Computed values

Calculations on Ni2RuIr2 (Immm) with r2SCAN + spin-orbit coupling yield a magnetic anisotropy constant of 2.24 MJ/m³, a magnetic anisotropy energy of 0.45 meV per magnetic atom, a magnetic anisotropy field of 26 T, a magnetic hardness parameter of 7.72, a bound on the energy product of 9 kJ/m³ and a spin magnetisation of 0.22 T.
With r²SCAN, we obtain for Hf2 N4 Zr3 (P$\bar{3}$m1) a field gradient Vzz (Hf) of 1.42 ×10²¹ V/m², a field gradient's asymmetry (Hf) of 0.00, a quadrupole coupling size (Hf) of 116 MHz and a highest NQR line (Hf) of 24.8 MHz.
With r²SCAN, we obtain for Ag5 F8 Na3 (R$\bar{3}$m) an electron mass (in the ab plane) of 0.52 m_e and an electron mass (along c) of 0.51 m_e.
With r²SCAN, we obtain for Bi1 H3 La2 (C2/m) a computed band gap of 0.78 eV.